Calculated properties

1. Al3In3As4Sb2 in Cm: DFT-r2SCAN mean electron mass 0.07 electron masses